Relaxed structures from a DFT study of V on B's site at the perfect screw dislocation in BN (F-43m)

They can include metastable forms and reference structures, such as a clean host or a free molecule. Learned potentials proposed many of the starting structures, and made any amorphous part.

The defect in the perfect supercell (B287N288V, net moment 2 μB), relaxed in r2SCAN:
576
Lattice="13.2641 -12.5055 0 13.2641 12.5055 0 0 0 10.2107" pbc="T T T"
N 13.264 -10.941 0.001
B 14.736 -10.423 0.001
N 10.316 -8.851 0.001
N 14.733 -8.861 0.001
B 11.789 -8.334 0.001
B 16.203 -8.344 0.001
N 7.368 -6.769 0
N 11.787 -6.772 0
N 16.197 -6.781 0.003
B 13.258 -6.253 0.001
B 17.662 -6.265 0.005
B 8.842 -6.249 0
N 8.842 -4.688 0
N 13.257 -4.69 0.001
N 17.634 -4.694 0.022
B 5.897 -4.167 0
B 10.314 -4.168 0
B 14.726 -4.17 0.002
B 19.093 -4.184 0.011
N 5.896 -2.605 0
N 10.316 -2.606 0
N 14.733 -2.606 0.001
N 23.582 -2.602 0.004
B 2.95 -2.084 0
B 7.37 -2.084 0
B 11.789 -2.086 0
B 16.207 -2.084 0.001
B 20.625 -2.017 0.011
N 2.949 -0.522 0
N 7.37 -0.522 0
N 11.791 -0.524 0
N 16.21 -0.52 0
N 20.619 -0.471 0.022
N 25.059 -0.516 0.001
B 0.003 0.001 0.001
B 4.422 -0.002 0
B 8.844 -0.003 0
B 13.264 -0.002 0
B 17.683 0.004 0.001
B 22.11 0.026 0.005
N 4.42 1.56 0
N 8.844 1.559 0
N 13.266 1.561 0
N 17.684 1.568 0.001
N 22.107 1.58 0.003
B 5.895 2.08 0.001
B 10.32 2.078 -0.001
B 14.739 2.083 0
B 19.156 2.096 0.002
B 23.583 2.095 0.001
N 5.892 3.64 0.001
N 10.322 3.638 0.001
N 14.74 3.647 0
N 19.158 3.655 0.001
B 7.369 4.162 0.001
B 11.795 4.163 0
B 16.213 4.17 0
B 20.632 4.175 0.001
N 7.366 5.728 0.004
N 11.798 5.726 0.002
N 16.215 5.733 0
B 8.873 6.216 0.044
B 13.271 6.251 0.001
B 17.687 6.256 0
N 13.274 7.815 0.001
N 17.688 7.818 0
B 10.361 8.321 0.044
B 14.745 8.337 0
N 14.742 9.9 0
B 11.795 10.424 0.001
N 8.968 7.727 0.204
B 12.527 -10.42 1.277
N 12.525 -8.857 1.277
N 16.946 -8.861 1.277
B 9.578 -8.332 1.277
B 13.997 -8.338 1.277
N 9.578 -6.771 1.277
N 13.994 -6.775 1.278
N 18.416 -6.778 1.277
B 11.05 -6.251 1.277
B 15.464 -6.255 1.279
B 6.632 -6.249 1.276
N 6.633 -4.687 1.276
N 11.05 -4.689 1.277
N 15.457 -4.691 1.283
N 19.893 -4.695 1.276
B 8.105 -4.167 1.276
B 12.522 -4.169 1.277
B 16.923 -4.17 1.286
B 21.392 -4.184 1.327
N 3.687 -2.604 1.276
N 8.106 -2.605 1.276
N 12.525 -2.607 1.276
N 16.941 -2.604 1.279
N 21.374 -2.601 1.276
B 5.16 -2.084 1.276
B 9.579 -2.085 1.276
B 13.998 -2.085 1.277
B 18.418 -2.081 1.278
B 22.846 -2.081 1.278
N 0.74 -0.52 1.277
N 5.159 -0.522 1.276
N 9.58 -0.524 1.276
N 14 -0.522 1.276
N 18.418 -0.515 1.279
N 22.844 -0.514 1.277
B 2.212 0 1.277
B 6.633 -0.002 1.277
B 11.055 -0.004 1.276
B 15.474 0 1.276
B 19.889 0.025 1.286
B 24.319 0.004 1.277
N 2.211 1.562 1.277
N 6.633 1.559 1.277
N 11.056 1.557 1.276
N 15.475 1.563 1.276
N 19.891 1.581 1.283
N 24.318 1.567 1.277
B 3.684 2.082 1.277
B 8.107 2.079 1.277
B 12.53 2.08 1.276
B 16.948 2.087 1.277
B 21.368 2.096 1.279
N 8.108 3.639 1.278
N 12.532 3.642 1.276
N 16.949 3.65 1.276
N 21.368 3.655 1.278
B 9.591 4.146 1.288
B 5.156 4.165 1.277
B 14.005 4.166 1.276
B 18.422 4.174 1.277
N 9.601 5.689 1.302
N 14.008 5.73 1.276
N 18.423 5.736 1.276
B 6.63 6.248 1.278
B 11.073 6.239 1.288
B 15.48 6.253 1.276
N 11.101 7.811 1.302
N 15.482 7.816 1.276
B 12.552 8.335 1.288
B 16.953 8.338 1.276
N 12.535 9.901 1.278
B 14.006 10.423 1.277
N 13.264 -10.942 2.553
B 14.737 -10.422 2.553
N 10.315 -8.855 2.553
N 14.736 -8.859 2.553
B 11.788 -8.336 2.553
B 16.209 -8.338 2.553
N 7.368 -6.77 2.553
N 11.786 -6.773 2.553
N 16.207 -6.775 2.553
B 13.258 -6.253 2.554
B 17.681 -6.254 2.554
B 8.841 -6.25 2.553
N 8.841 -4.688 2.553
N 13.256 -4.69 2.554
N 17.678 -4.69 2.554
B 5.897 -4.166 2.552
B 10.314 -4.168 2.553
B 14.727 -4.169 2.555
B 19.155 -4.17 2.553
N 5.897 -2.604 2.553
N 10.315 -2.606 2.553
N 14.733 -2.605 2.554
N 19.157 -2.604 2.552
N 23.585 -2.606 2.554
B 2.951 -2.083 2.553
B 7.37 -2.084 2.553
B 11.789 -2.086 2.553
B 16.207 -2.083 2.554
B 20.632 -2.08 2.553
N 2.95 -0.521 2.553
N 7.37 -0.523 2.553
N 11.791 -0.525 2.552
N 16.209 -0.52 2.554
N 20.631 -0.514 2.554
N 25.056 -0.52 2.553
B 0.002 0.001 2.553
B 4.423 0 2.553
B 8.844 -0.004 2.553
B 13.264 -0.003 2.552
B 17.682 0.003 2.554
B 22.106 0.005 2.554
N 4.422 1.562 2.553
N 8.845 1.557 2.553
N 13.266 1.559 2.552
N 17.683 1.567 2.554
N 22.105 1.568 2.553
B 5.896 2.082 2.553
B 10.322 2.073 2.555
B 14.739 2.083 2.552
B 19.156 2.095 2.555
B 23.58 2.087 2.553
N 5.895 3.645 2.553
N 10.326 3.629 2.558
N 14.741 3.646 2.552
N 19.157 3.655 2.554
B 7.371 4.163 2.553
B 11.799 4.158 2.555
B 16.214 4.17 2.552
B 20.631 4.175 2.554
N 7.371 5.727 2.554
N 11.805 5.722 2.558
N 16.216 5.732 2.552
B 8.851 6.238 2.564
B 13.277 6.249 2.555
B 17.688 6.256 2.552
N 8.85 7.811 2.588
N 13.285 7.814 2.558
N 17.689 7.818 2.552
B 10.333 8.334 2.564
B 14.75 8.337 2.555
N 14.744 9.901 2.553
B 11.795 10.422 2.553
B 12.526 -10.421 3.829
N 12.525 -8.858 3.829
N 16.947 -8.859 3.829
B 9.578 -8.334 3.829
B 13.998 -8.337 3.829
N 9.577 -6.772 3.829
N 13.996 -6.774 3.829
N 18.42 -6.776 3.829
B 11.05 -6.252 3.829
B 15.47 -6.253 3.829
B 6.632 -6.249 3.829
N 6.633 -4.687 3.829
N 11.049 -4.689 3.829
N 15.468 -4.69 3.829
N 19.893 -4.691 3.829
B 8.105 -4.167 3.829
B 12.521 -4.169 3.829
B 16.943 -4.169 3.829
B 21.375 -4.172 3.829
N 3.688 -2.604 3.829
N 8.106 -2.605 3.829
N 12.524 -2.607 3.829
N 16.945 -2.605 3.829
N 21.37 -2.603 3.829
B 5.16 -2.083 3.829
B 9.579 -2.086 3.829
B 13.998 -2.085 3.829
B 18.42 -2.083 3.829
B 22.845 -2.083 3.829
N 0.739 -0.52 3.829
N 5.16 -0.521 3.829
N 9.581 -0.525 3.829
N 14 -0.522 3.829
N 18.42 -0.519 3.829
N 22.844 -0.518 3.829
B 2.212 0 3.829
B 6.633 -0.001 3.829
B 11.055 -0.006 3.829
B 15.473 0 3.829
B 19.894 0.005 3.829
B 24.318 0.001 3.829
N 2.211 1.563 3.829
N 6.633 1.561 3.829
N 11.058 1.552 3.829
N 15.474 1.563 3.829
N 19.894 1.57 3.829
N 24.317 1.565 3.829
B 3.685 2.083 3.829
B 8.108 2.079 3.829
B 12.531 2.077 3.829
B 16.947 2.087 3.829
B 21.368 2.089 3.829
N 8.109 3.641 3.829
N 12.535 3.639 3.829
N 16.949 3.65 3.829
N 21.368 3.652 3.829
B 5.157 4.167 3.829
B 9.587 4.154 3.829
B 14.008 4.164 3.829
B 18.421 4.175 3.829
N 9.59 5.717 3.829
N 14.012 5.728 3.829
N 18.423 5.736 3.829
B 11.066 6.244 3.829
B 6.632 6.25 3.829
B 15.483 6.253 3.829
N 11.07 7.811 3.829
N 15.487 7.816 3.829
B 12.543 8.335 3.829
B 16.955 8.339 3.829
N 12.534 9.9 3.829
B 14.006 10.422 3.829
N 13.264 -10.942 5.105
B 14.737 -10.422 5.105
N 10.315 -8.855 5.105
N 14.736 -8.859 5.105
B 11.788 -8.336 5.105
B 16.209 -8.338 5.105
N 7.368 -6.77 5.105
N 11.786 -6.773 5.105
N 16.207 -6.775 5.105
B 13.258 -6.253 5.104
B 17.681 -6.254 5.104
B 8.841 -6.25 5.105
N 8.841 -4.688 5.105
N 13.256 -4.69 5.103
N 17.678 -4.69 5.103
B 5.897 -4.166 5.105
B 10.314 -4.168 5.105
B 14.727 -4.169 5.102
B 19.155 -4.17 5.105
N 5.897 -2.604 5.105
N 10.315 -2.606 5.105
N 14.733 -2.605 5.104
N 19.157 -2.604 5.106
N 23.585 -2.606 5.103
B 2.951 -2.083 5.105
B 7.37 -2.084 5.105
B 11.789 -2.086 5.105
B 16.207 -2.083 5.104
B 20.632 -2.08 5.105
N 2.95 -0.521 5.105
N 7.37 -0.523 5.105
N 11.791 -0.525 5.106
N 16.209 -0.52 5.104
N 20.631 -0.514 5.103
N 25.056 -0.52 5.105
B 0.002 0.001 5.105
B 4.423 0 5.105
B 8.844 -0.004 5.105
B 13.264 -0.003 5.106
B 17.682 0.003 5.104
B 22.106 0.005 5.104
N 4.422 1.562 5.105
N 8.845 1.557 5.105
N 13.266 1.559 5.106
N 17.683 1.567 5.104
N 22.105 1.568 5.105
B 5.896 2.082 5.105
B 10.322 2.073 5.103
B 14.739 2.083 5.106
B 19.156 2.095 5.102
B 23.58 2.087 5.105
N 5.895 3.645 5.105
N 10.326 3.629 5.1
N 14.741 3.646 5.106
N 19.157 3.655 5.104
B 7.371 4.163 5.105
B 11.799 4.158 5.103
B 16.214 4.17 5.105
B 20.631 4.175 5.104
N 7.371 5.727 5.103
N 11.805 5.722 5.1
N 16.216 5.732 5.106
B 8.851 6.238 5.093
B 13.277 6.249 5.103
B 17.688 6.256 5.105
N 8.85 7.811 5.07
N 13.285 7.814 5.1
N 17.689 7.818 5.106
B 10.333 8.334 5.093
B 14.75 8.337 5.103
N 14.744 9.901 5.105
B 11.795 10.422 5.105
B 21.392 -4.184 6.331
B 12.527 -10.42 6.381
N 12.525 -8.857 6.381
N 16.946 -8.861 6.381
B 9.578 -8.332 6.381
B 13.997 -8.338 6.381
N 9.578 -6.771 6.381
N 13.994 -6.775 6.38
N 18.416 -6.778 6.381
B 11.05 -6.251 6.381
B 15.464 -6.255 6.378
B 6.632 -6.249 6.381
N 6.633 -4.687 6.382
N 11.05 -4.689 6.381
N 15.457 -4.691 6.375
N 19.893 -4.695 6.382
B 8.105 -4.167 6.382
B 12.522 -4.169 6.381
B 16.923 -4.17 6.372
N 3.687 -2.604 6.382
N 8.106 -2.605 6.382
N 12.525 -2.607 6.381
N 16.941 -2.604 6.379
N 21.374 -2.601 6.382
B 5.16 -2.084 6.382
B 9.579 -2.085 6.382
B 13.998 -2.085 6.381
B 18.418 -2.081 6.38
B 22.846 -2.081 6.38
N 0.74 -0.52 6.381
N 5.159 -0.522 6.381
N 9.58 -0.524 6.382
N 14 -0.522 6.382
N 18.418 -0.515 6.379
N 22.844 -0.514 6.381
B 2.212 0 6.381
B 6.633 -0.002 6.381
B 11.055 -0.004 6.382
B 15.474 0 6.381
B 19.889 0.025 6.372
B 24.319 0.004 6.381
N 2.211 1.562 6.381
N 6.633 1.559 6.381
N 11.056 1.557 6.382
N 15.475 1.563 6.382
N 19.891 1.581 6.375
N 24.318 1.567 6.381
B 3.684 2.082 6.381
B 8.107 2.079 6.381
B 12.53 2.08 6.382
B 16.948 2.087 6.381
B 21.368 2.096 6.378
N 8.108 3.639 6.38
N 12.532 3.642 6.381
N 16.949 3.65 6.382
N 21.368 3.655 6.38
B 9.591 4.146 6.37
B 5.156 4.165 6.381
B 14.005 4.166 6.382
B 18.422 4.174 6.381
N 9.601 5.689 6.356
N 14.008 5.73 6.381
N 18.423 5.736 6.382
B 6.63 6.248 6.38
B 11.073 6.239 6.37
B 15.48 6.253 6.382
N 11.101 7.811 6.356
N 15.482 7.816 6.382
B 12.552 8.335 6.37
B 16.953 8.338 6.382
N 12.535 9.901 6.38
B 14.006 10.423 6.381
N 8.968 7.727 7.454
N 17.634 -4.694 7.636
B 19.093 -4.184 7.646
B 20.625 -2.017 7.646
N 20.619 -0.471 7.636
B 8.873 6.216 7.613
B 10.361 8.321 7.613
N 13.264 -10.941 7.657
B 14.736 -10.423 7.657
N 10.316 -8.851 7.657
N 14.733 -8.861 7.657
B 11.789 -8.334 7.657
B 16.203 -8.344 7.657
N 7.368 -6.769 7.658
N 11.787 -6.772 7.657
N 16.197 -6.781 7.655
B 13.258 -6.253 7.657
B 17.662 -6.265 7.652
B 8.842 -6.249 7.658
N 8.842 -4.688 7.658
N 13.257 -4.69 7.657
B 5.897 -4.167 7.658
B 10.314 -4.168 7.658
B 14.726 -4.17 7.656
N 5.896 -2.605 7.658
N 10.316 -2.606 7.658
N 14.733 -2.606 7.657
N 19.153 -2.601 7.661
N 23.582 -2.602 7.654
B 2.95 -2.084 7.658
B 7.37 -2.084 7.658
B 11.789 -2.086 7.658
B 16.207 -2.084 7.657
N 2.949 -0.522 7.658
N 7.37 -0.522 7.658
N 11.791 -0.524 7.658
N 16.21 -0.52 7.658
N 25.059 -0.516 7.657
B 0.003 0.001 7.657
B 4.422 -0.002 7.658
B 8.844 -0.003 7.658
B 13.264 -0.002 7.658
B 17.683 0.004 7.657
B 22.11 0.026 7.652
N 4.42 1.56 7.658
N 8.844 1.559 7.658
N 13.266 1.56 7.658
N 17.684 1.568 7.657
N 22.107 1.58 7.655
B 5.895 2.08 7.657
B 10.32 2.078 7.658
B 14.739 2.083 7.658
B 19.156 2.096 7.656
B 23.583 2.095 7.657
N 5.892 3.64 7.657
N 10.322 3.638 7.657
N 14.74 3.647 7.658
N 19.158 3.655 7.657
B 7.369 4.162 7.657
B 11.795 4.163 7.657
B 16.213 4.17 7.658
B 20.632 4.175 7.657
N 7.366 5.728 7.654
N 11.798 5.726 7.656
N 16.215 5.733 7.658
B 13.271 6.251 7.657
B 17.687 6.256 7.658
N 13.274 7.815 7.657
N 17.688 7.818 7.658
B 14.745 8.337 7.658
N 14.742 9.9 7.658
B 11.795 10.424 7.657
B 12.53 -10.414 8.934
N 12.527 -8.854 8.934
N 16.937 -8.872 8.934
B 9.579 -8.331 8.934
B 13.997 -8.337 8.934
N 9.578 -6.77 8.934
N 13.994 -6.775 8.934
N 18.385 -6.815 8.934
B 11.051 -6.251 8.934
B 15.463 -6.256 8.934
B 19.839 -6.289 8.934
B 6.632 -6.249 8.934
N 19.647 -4.778 8.934
N 6.633 -4.687 8.934
N 11.05 -4.689 8.934
N 15.458 -4.692 8.934
B 8.106 -4.167 8.934
B 12.522 -4.169 8.934
B 16.921 -4.17 8.934
V 21.363 -4.163 8.934
N 3.687 -2.605 8.934
N 8.106 -2.605 8.934
N 12.525 -2.607 8.934
N 16.941 -2.605 8.934
N 21.37 -2.341 8.934
B 5.16 -2.084 8.934
B 9.579 -2.085 8.934
B 13.998 -2.085 8.934
B 18.417 -2.081 8.934
B 22.858 -2.018 8.934
N 0.738 -0.522 8.934
N 5.159 -0.522 8.934
N 9.58 -0.523 8.934
N 14.001 -0.522 8.934
N 18.42 -0.514 8.934
N 22.869 -0.472 8.934
B 2.211 -0.002 8.934
B 6.633 -0.001 8.934
B 11.055 -0.004 8.934
B 15.474 0 8.934
B 19.888 0.026 8.934
B 24.33 0.023 8.934
N 2.208 1.559 8.934
N 6.633 1.56 8.934
N 11.056 1.558 8.934
N 15.475 1.563 8.934
N 19.892 1.581 8.934
N 24.325 1.579 8.934
B 3.679 2.077 8.934
B 8.107 2.081 8.934
B 12.529 2.081 8.934
B 16.948 2.087 8.934
B 21.369 2.097 8.934
N 8.107 3.644 8.934
N 12.531 3.644 8.934
N 16.949 3.65 8.934
N 21.369 3.656 8.934
B 5.141 4.148 8.934
B 9.584 4.161 8.934
B 14.004 4.167 8.934
B 18.422 4.174 8.934
N 9.589 5.726 8.934
N 14.006 5.73 8.934
N 18.423 5.736 8.934
B 11.061 6.248 8.934
B 15.479 6.253 8.934
N 11.061 7.809 8.934
N 15.48 7.816 8.934
B 12.535 8.335 8.934
B 16.952 8.338 8.934
N 12.53 9.9 8.934
B 14.004 10.421 8.934
N 19.153 -2.601 10.208
